Simulation summary

crystal	system	functional	remark	result
amorphous In-Zn oxide (In:Zn = 1:1)	O atom (bonded to 1 In and 3 Zn; 3.75 Å from the defect) at interstitial H (charge +1; as a hydroxyl; nearest metals Zn at 2.5 Å, Zn at 2.6 Å, Zn at 2.6 Å, In at 2.6 Å and In at 2.8 Å)	LAK on r2SCAN geometries	such values missed their lab check; a learned potential made the glass; the sign means little, as η is near 1	electric quadrupole coupling constant C_Q of the O-17 nucleus -1.66 MHz
GaN	pair made of a Be-for-Ga substitution and a Ga vacancy, total spin moment of 2 μB in the -2 charge state and 1 μB in the -3 charge state	r2SCAN	the pair isn't bound at some charges; such values missed their lab check	PL band width W(0 K) for hole capture by the -3 state 0.30 eV